CO-precovered Rh(211) (7.5 CO per nm²) with adsorbed Rh(CH2CHCH2)(CO)2, cell cross-section 1.07 nm^2
functional: rev-vdW-DF2
remark: the layer rearranges into a higher form than its reference, and a lower one may exist
d_min(Rh_ads-Rh_surf): 2.61 angstrom
shortest C-Rh distance (adsorbate C, surface Rh): 2.02 angstrom
longest C-C bond length in the adsorbate: 1.44 angstrom
longest Rh-C bond length in the adsorbate: 2.15 angstrom
C–O bond length in the adsorbate: 1.17 angstrom